Computed values

We ran B2GP-PLYP-D3(BJ)//ωB97X-D3(BJ) on the gas-phase dissociation PtMe2(cod) → PtMe(cod) + CH3 (cod: 1,5-cyclooctadiene) (remark: not checked against measurements) and found that its bond dissociation energy at 0 K is 3.08 eV.
We ran PBE0-D3(BJ)//ωB97X-D3(BJ) on the gas-phase dissociation HfF2(NMe2)2 → HfF(NMe2)2 + F (remark: not checked against measurements) and found that its bond dissociation energy at 0 K is 6.78 eV.
When the gas-phase dissociation GaMe2(NCO) → GaMe(NCO) + CH3 is calculated with B2GP-PLYP-D3(BJ)//ωB97X-D3(BJ) (remark: not checked against measurements), the bond dissociation energy at 0 K is 3.18 eV.
When the gas-phase dissociation YHEt2 → YEt2 + H is calculated with r2SCAN-D4//ωB97X-D3(BJ) (remark: not checked against measurements), the bond dissociation energy at 0 K is 3.03 eV.